Simulation summary

crystal; space group; functional; result
Mg3 O4 V1; P2/c; PET-OMat-S (machine-learned potential); "Hill shear modulus 106.5 GPa; Young's modulus (Voigt–Reuss–Hill average) 258.2 GPa; Poisson's ratio (Voigt–Reuss–Hill average) 0.212; aggregate compressional wave velocity V_P 8.630 km/s; isotropic aggregate V_S 5.215 km/s; Debye temperature derived from elastic moduli 797.8 K"
Cd1 Hg6 S7; R3m; PET-MAD-S 1.6 (machine-learned potential); "Hill shear modulus 11.74 GPa; Young's modulus (Voigt–Reuss–Hill average) 32.87 GPa; C11 75.91 GPa; C12 47.17 GPa; C13 41.85 GPa; C33 80.07 GPa"
Al2 Mg1 Se4; I4̄2m; PET-OMat-S+D3(BJ) (machine-learned potential); "Hill shear modulus 18.19 GPa; Young's modulus (Voigt–Reuss–Hill average) 47.60 GPa; energy relative to the P4̄2m phase -2.27 meV/atom; Poisson's ratio (Voigt–Reuss–Hill average) 0.308"
Au3 Ga2 Mg4 Pt1; C2; PET-OMat-S (machine-learned potential); "Hill shear modulus 28.89 GPa; Young's modulus (Voigt–Reuss–Hill average) 77.42 GPa; max. Γ phonon freq. (computed cell) 266.9 cm⁻¹; energy of mixing ΔE_mix (reference states: Mg₂Pt₂Ga and Mg₂Au₂Ga, both in space group Immm) 0.753 meV/atom; Poisson's ratio (Voigt–Reuss–Hill average) 0.340; aggregate compressional wave velocity V_P 3.655 km/s"
Al3 Ga2 S8; C2/m; MACE-MPA-0 (machine-learned potential); "Hill shear modulus 31.60 GPa; Young's modulus (Voigt–Reuss–Hill average) 83.04 GPa; Poisson's ratio (Voigt–Reuss–Hill average) 0.314; aggregate compressional wave velocity V_P 6.072 km/s; isotropic aggregate V_S 3.162 km/s; Debye temperature derived from elastic moduli 392.9 K"
Al1 Cu1 Rh2; P4/mmm; MACE-MPA-0 (machine-learned potential); "Hill shear modulus 90.22 GPa; Young's modulus (Voigt–Reuss–Hill average) 233.4 GPa; C11 329.0 GPa; C12 90.10 GPa; C13 153.2 GPa; C33 247.0 GPa"
Hf2 Mo3 Nb6 Zr1; Cmmm; MACE-MPA-0 (machine-learned potential); "Hill shear modulus 31.87 GPa; Young's modulus (Voigt–Reuss–Hill average) 89.95 GPa; max. Γ phonon freq. (computed cell) 201.8 cm⁻¹; energy of mixing ΔE_mix (reference states: HfNb₂Mo and ZrNb₂Mo, both in space group P4/mmm) 0.565 meV/atom; Poisson's ratio (Voigt–Reuss–Hill average) 0.411; aggregate compressional wave velocity V_P 4.660 km/s"
Ca2BiSbO6; R-3; PBEsol; "Hill shear modulus 59.92 GPa; Young's modulus (Voigt–Reuss–Hill average) 155.1 GPa; C11 235.7 GPa; C12 108.1 GPa; C13 74.60 GPa"